[r²SCAN] Al2W3GeSi3 in C2: √⟨v_F²⟩ = 3.27 10⁵ m/s, ωp (E ∥ a) = 2.34 eV, ωp,b = 2.30 eV, intraband plasma frequency for c-axis polarisation = 3.65 eV
[r²SCAN] Al5Rh3 in Cmmm: √⟨v_F²⟩ = 5.76 10⁵ m/s, ωp (E ∥ a) = 3.95 eV, ωp,b = 5.38 eV, intraband plasma frequency for c-axis polarisation = 4.55 eV
[r²SCAN] W3Nb2Ta4 in I4/mmm: √⟨v_F²⟩ = 5.84 10⁵ m/s, ωp (E ∥ a) = 7.72 eV, ωp,b = 7.72 eV, intraband plasma frequency for c-axis polarisation = 5.83 eV
[r²SCAN] Ga5Rh6Cr in Cmmm: √⟨v_F²⟩ = 3.91 10⁵ m/s, ωp (E ∥ a) = 3.45 eV, ωp,b = 3.15 eV, intraband plasma frequency for c-axis polarisation = 2.67 eV
[r²SCAN] B2 IrLu in Pm-3m: √⟨v_F²⟩ = 5.59 10⁵ m/s, ωp (E ∥ a) = 3.91 eV, ωp,b = 3.91 eV, intraband plasma frequency for c-axis polarisation = 3.91 eV
[r²SCAN] CaCu4Al6 in P-6m2: √⟨v_F²⟩ = 7.07 10⁵ m/s, ωp (E ∥ a) = 4.06 eV, ωp,b = 4.06 eV, intraband plasma frequency for c-axis polarisation = 5.81 eV
[r²SCAN] G-phase Al16Co7Ti6: √⟨v_F²⟩ = 1.57 10⁵ m/s, ωp (E ∥ a) = 1.69 eV, ωp,b = 1.69 eV, intraband plasma frequency for c-axis polarisation = 1.69 eV
[r²SCAN] Ir2Ti in Cmmm: √⟨v_F²⟩ = 5.14 10⁵ m/s, ωp (E ∥ a) = 3.86 eV, ωp,b = 5.71 eV, intraband plasma frequency for c-axis polarisation = 5.61 eV